DFT results

| crystal | symmetry | method | remark | result | measured |
|---|---|---|---|---|---|
| tetragonal Al2SbP | No. 115 | r²SCAN+rVV10 | - | maximum phonon frequency 426 cm⁻¹; highest zone-center longitudinal optical phonon frequency 426 cm⁻¹; centroid of the phonon DOS 248 cm⁻¹; Debye temperature from the first moment of the phonon density of states 475 K; largest phonon band gap 49 cm⁻¹; zero-point energy 46.1 meV atom⁻¹ | - |
| tetragonal CaBaSi | No. 129 | DFT-r2SCAN | may be too low, without LO-TO splitting | maximum phonon frequency 266 cm⁻¹ | - |
| tetragonal Ba2TeF2 | No. 139 | r²SCAN+rVV10 | - | maximum phonon frequency 337 cm⁻¹; highest zone-center longitudinal optical phonon frequency 337 cm⁻¹; centroid of the phonon DOS 146 cm⁻¹; Debye temperature from the first moment of the phonon density of states 280 K; largest phonon band gap 51 cm⁻¹; zero-point energy 27.2 meV atom⁻¹ | - |
| cubic Ru2Th | No. 227 | DFT-r2SCAN | - | maximum phonon frequency 240 cm⁻¹; centroid of the phonon DOS 109 cm⁻¹; Debye temperature from the first moment of the phonon density of states 210 K; largest phonon band gap 0 cm⁻¹; zero-point energy 20.4 meV atom⁻¹; specific heat cv at 298 K 0.168 J/(g K) | - |
| KCrF3 | C2/m | r²SCAN+U | - | maximum phonon frequency 587 cm⁻¹; highest zone-center longitudinal optical phonon frequency 587 cm⁻¹; centroid of the phonon DOS 217 cm⁻¹; Debye temperature from the first moment of the phonon density of states 416 K; largest phonon band gap 0 cm⁻¹; zero-point energy 40.3 meV atom⁻¹ | - |
| In4Se5S | C2/m | r²SCAN+rVV10 | has imaginary modes; may be too low, without LO-TO splitting | maximum phonon frequency 233 cm⁻¹ | - |
| monoclinic H3O2 | No. 15 | r²SCAN+rVV10 | - | maximum phonon frequency 3484 cm⁻¹; highest zone-center longitudinal optical phonon frequency 3484 cm⁻¹; centroid of the phonon DOS 1185 cm⁻¹; Debye temperature from the first moment of the phonon density of states 2273 K; largest phonon band gap 1226 cm⁻¹; zero-point energy 220.3 meV atom⁻¹ | - |
| triclinic FeSb2F8 | No. 2 | r²SCAN+U+rVV10 | - | maximum phonon frequency 596 cm⁻¹; highest zone-center longitudinal optical phonon frequency 596 cm⁻¹; centroid of the phonon DOS 242 cm⁻¹; Debye temperature from the first moment of the phonon density of states 464 K; largest phonon band gap 0 cm⁻¹; zero-point energy 45.0 meV atom⁻¹ | - |
| monoclinic Ni2LiP3O10 | No. 11 | r²SCAN+U | - | maximum phonon frequency 1266 cm⁻¹; highest zone-center longitudinal optical phonon frequency 1266 cm⁻¹; centroid of the phonon DOS 503 cm⁻¹; Debye temperature from the first moment of the phonon density of states 965 K; largest phonon band gap 148 cm⁻¹; zero-point energy 93.5 meV atom⁻¹ | - |
| tetragonal AlZnBS4 | No. 82 | DFT-r2SCAN | - | maximum phonon frequency 682 cm⁻¹; highest zone-center longitudinal optical phonon frequency 681 cm⁻¹; centroid of the phonon DOS 317 cm⁻¹; Debye temperature from the first moment of the phonon density of states 608 K; largest phonon band gap 107 cm⁻¹; zero-point energy 58.9 meV atom⁻¹ | - |
| rhombohedral ErTlSe2 | No. 166 | r²SCAN+rVV10 | - | maximum phonon frequency 201 cm⁻¹; highest zone-center longitudinal optical phonon frequency 201 cm⁻¹; centroid of the phonon DOS 103 cm⁻¹; Debye temperature from the first moment of the phonon density of states 197 K; largest phonon band gap 7 cm⁻¹; zero-point energy 19.1 meV atom⁻¹ | - |
| scheelite-type erbium orthovanadate | - | DFT-r2SCAN | - | maximum phonon frequency 921 cm⁻¹; highest zone-center longitudinal optical phonon frequency 921 cm⁻¹; centroid of the phonon DOS 389 cm⁻¹; Debye temperature from the first moment of the phonon density of states 746 K; largest phonon band gap 212 cm⁻¹; zero-point energy 72.3 meV atom⁻¹ | - |
| sillimanite (Al2SiO5) | Pnma | DFT-r2SCAN | - | maximum phonon frequency 1233 cm⁻¹; highest zone-center longitudinal optical phonon frequency 1233 cm⁻¹; centroid of the phonon DOS 525 cm⁻¹; Debye temperature from the first moment of the phonon density of states 1007 K; largest phonon band gap 95 cm⁻¹; zero-point energy 97.6 meV atom⁻¹ | Debye temperature = 772 K (sillimanite, from elastic constants) |
| Sr3P4O13 | P-1 | DFT-r2SCAN | - | maximum phonon frequency 1280 cm⁻¹; highest zone-center longitudinal optical phonon frequency 1280 cm⁻¹; centroid of the phonon DOS 479 cm⁻¹; Debye temperature from the first moment of the phonon density of states 919 K; largest phonon band gap 125 cm⁻¹; zero-point energy 89.1 meV atom⁻¹ | - |
| tetragonal VCa2O4 | No. 122 | r²SCAN+U | - | maximum phonon frequency 787 cm⁻¹; highest zone-center longitudinal optical phonon frequency 787 cm⁻¹; centroid of the phonon DOS 343 cm⁻¹; Debye temperature from the first moment of the phonon density of states 658 K; largest phonon band gap 115 cm⁻¹; zero-point energy 63.8 meV atom⁻¹ | - |
| monoclinic TiCr2Te4 | No. 12 | r²SCAN+rVV10 | may be too low, without LO-TO splitting | maximum phonon frequency 243 cm⁻¹ | - |
| trigonal aluminum selenide | No. 156 | r²SCAN+rVV10 | - | maximum phonon frequency 467 cm⁻¹; highest zone-center longitudinal optical phonon frequency 467 cm⁻¹; centroid of the phonon DOS 205 cm⁻¹; Debye temperature from the first moment of the phonon density of states 393 K; largest phonon band gap 34 cm⁻¹; zero-point energy 38.1 meV atom⁻¹ | - |
| orthorhombic C2H6AlBr3Te | No. 57 | r²SCAN+rVV10 | - | maximum phonon frequency 3180 cm⁻¹; centroid of the phonon DOS 889 cm⁻¹; Debye temperature from the first moment of the phonon density of states 1705 K; largest phonon band gap 1584 cm⁻¹; zero-point energy 165.3 meV atom⁻¹; specific heat cv at 298 K 0.438 J/(g K) | - |
| Ba2SrI6 | P-62m | r²SCAN+rVV10 | - | maximum phonon frequency 140 cm⁻¹; highest zone-center longitudinal optical phonon frequency 140 cm⁻¹; centroid of the phonon DOS 73 cm⁻¹; Debye temperature from the first moment of the phonon density of states 141 K; largest phonon band gap 0 cm⁻¹; zero-point energy 13.6 meV atom⁻¹ | - |
| Li2Sn(OH)6·2H2O | P21/c | r²SCAN+rVV10 | - | maximum phonon frequency 3546 cm⁻¹; highest zone-center longitudinal optical phonon frequency 3546 cm⁻¹; centroid of the phonon DOS 1011 cm⁻¹; Debye temperature from the first moment of the phonon density of states 1939 K; largest phonon band gap 1330 cm⁻¹; zero-point energy 188.0 meV atom⁻¹ | - |
| orthorhombic Sr3LiAs2H | No. 62 | DFT-r2SCAN | - | maximum phonon frequency 918 cm⁻¹; centroid of the phonon DOS 249 cm⁻¹; Debye temperature from the first moment of the phonon density of states 478 K; largest phonon band gap 325 cm⁻¹; zero-point energy 46.4 meV atom⁻¹; specific heat cv at 298 K 0.354 J/(g K) | - |
| cubic Zn7MgSe8 | No. 216 | DFT-r2SCAN | - | maximum phonon frequency 322 cm⁻¹; highest zone-center longitudinal optical phonon frequency 320 cm⁻¹; centroid of the phonon DOS 159 cm⁻¹; Debye temperature from the first moment of the phonon density of states 305 K; largest phonon band gap 65 cm⁻¹; zero-point energy 29.5 meV atom⁻¹ | - |
| NiCrTeO6 | P-31c | r²SCAN+U | has imaginary modes; may be too low, without LO-TO splitting | maximum phonon frequency 718 cm⁻¹ | - |
| orthorhombic AuAgBa4O6 | No. 63 | DFT-r2SCAN | - | maximum phonon frequency 607 cm⁻¹; highest zone-center longitudinal optical phonon frequency 607 cm⁻¹; centroid of the phonon DOS 222 cm⁻¹; Debye temperature from the first moment of the phonon density of states 427 K; largest phonon band gap 48 cm⁻¹; zero-point energy 41.4 meV atom⁻¹ | - |